Simulation summary

With r2SCAN+rVV10, we obtain for C16H16CuN2O5 (P-1) an electric field gradient (EFG) Vzz at copper nuclei of -11.7 ×10²¹ V/m², an EFG asymmetry (Cu) of 0.40, a magnitude of the Cu quadrupole coupling constant of 62.2 MHz and a frequency of the uppermost Cu NQR line of 31.9 MHz.